Formula  Symmetry  Case  Theory  Result
NiRhBa<sub>2</sub>  R3m, #160  neutral vacant Ba site (Va<sub>Ba</sub>) (site 1 of 2), 28-atom cell  r²SCAN  density of states within about 0.4 eV of the Fermi level 1.094 states/eV per atom; spin polarisation near the Fermi level 0.79 %; net spin moment of the cell 3.468 μB; largest spin moment on one atom 0.102 μB
HfMgAs<sub>2</sub>  R-3m, #166  (10-10) surface, 4.4 Å film  LDA  density of states within about 0.2 eV of the Fermi level 0.356 states/eV per atom
In<sub>2</sub>MgSr<sub>2</sub>  P4/mbm, #127  -  HSE03  density of states within about 0.4 eV of the Fermi level 0.694 states/eV per atom
Zn<sub>3</sub>MgS<sub>2</sub>Se<sub>2</sub>  Pm, #6  -  HSE06  volume 22.2 Å³ per atom
MoSi<sub>7</sub>C<sub>8</sub>  P3m1, #156  B substitutional on C (B<sub>C</sub>) (site 2 of 8), 12.5% B  PBEsol  density of states within about 0.4 eV of the Fermi level 0.165 states/eV per atom
Fe5Pt2PdNi2  P4/mmm  Co substituting for Pt, 25% Co  r²SCAN  lattice constant a 2.659 Å; lattice constant c 17.85 Å; mean distance from the doped site to its 12 nearest neighbours 2.614 Å; change in volume per atom -1.896 %
CaLaPt4Sn2  P-6m2  neutral Ca-on-La antisite, 32-atom cell, from the pure elements  PBEsol  defect formation energy 0.73 eV
Fe<sub>2</sub>ScBa<sub>3</sub>O<sub>9</sub>  P-3m1, #164  neutral vacant Ba site (Va<sub>Ba</sub>) (site 2 of 2), 30-atom cell  rMS-RPBEl  density of states within about 0.4 eV of the Fermi level 0.215 states/eV per atom; spin polarisation near the Fermi level -47.58 %; net spin moment of the cell 12.01 μB; largest spin moment on one atom 2.311 μB